r2SCAN gives neutral Hg on the S site (Hg$_{\mathrm{S}}$) (site 5 of 6) in trigonal Cd$_{4}$HgS$_{6}$Zn [No. 156] (36-atom cell) (remark: doubtful: the moment doesn't fit the electron count, so bands are partly filled on this k-mesh) a net spin moment of the cell of 1.875 μB and a largest spin moment on one atom of 0.180 μB. PBEsol gives trigonal B$_{3}$GaIn$_{4}$Sb$_{8}$ [No. 156] a volume of 27 Å³ per atom. r2SCAN gives the tetragonal AlCo$_{4}$Ti$_{5}$ (110) surface [No. 123] (8.1 Å film) (remark: doubtful) a theoretical band gap of 0.0 eV. HSE06+D3(BJ) predicts that a sheet of Nb2WS5Se [Cm] (1 layer) has a theoretical band gap of 0.0 eV. r2SCAN predicts that Ta at the Hf position (Ta$_{\mathrm{Hf}}$) in monoclinic Ba$_{2}$HfSe$_{4}$ [No. 11] (1 in 4) has a net spin moment of the cell of 1 μB and a largest spin moment on one atom of 0.503 μB. r2SCAN+SOC predicts that orthorhombic CuPd$_{3}$Y$_{4}$ [No. 25] has a density of states within about 0.4 eV of the Fermi level of 0.648 states/eV per atom. HSE06 gives tetragonal AsHgPd$_{5}$ [No. 123] a density of states within about 0.4 eV of the Fermi level of 0.288 states/eV per atom. PBEsol gives Pd3Ni3Ge2Si [P-62m] (remark: without LO-TO splitting) a top optical phonon of 397 cm⁻¹.